First-principles data

Calculations on the (100) face of O3 Sr1 Tc1 (C2/m) (d<sub>slab</sub> = 6.1 Å) with r²SCAN+D3(BJ)-ATM yield a γ<sub>surf</sub> of 0.63 J m⁻².
Calculations on the (11-20) surface of CsIrS2 (P63/mmc) (3.8 Å film) with PET-MAD-S 1.6 (machine-learned potential) yield a γ<sub>surf</sub> of 0.45 J m⁻².
Calculations on the (11-20) face of Ag1 Cu2 Ni1 (R-3m) (d<sub>slab</sub> = 3.9 Å) with PET-OMat-S (machine-learned potential) yield a γ<sub>surf</sub> of 1.45 J m⁻².
Calculations on the (11-20) surface of KNaPH (P3m1) (9.9 Å film) with TM (remark: doubtful: it includes the strain energy of another functional's geometry) yield a γ<sub>surf</sub> of 0.48 J m⁻².
Calculations on the (110) face of Al1 Fe2 Si1 (P4/mmm) (d<sub>slab</sub> = 7.9 Å) with PBEsol yield a γ<sub>surf</sub> of 2.48 J m⁻².
Calculations on the (100) surface of Hg3SSe2 (Cmc21) (19.2 Å film) with Stillinger-Weber (force field) yield a γ<sub>surf</sub> of 0.54 J m⁻².
Calculations on the (100) surface of Ta4Ga2C (Pbam) (10.8 Å film) with HSE06 (remark: doubtful: it includes the strain energy of another functional's geometry) yield a γ<sub>surf</sub> of 2.74 J m⁻².
With PET-OMat-S (machine-learned potential), we obtain for the (001) surface of VGe (P213) (4.8 Å film) (remark: doubtful) a γ<sub>surf</sub> of 1.17 J m⁻².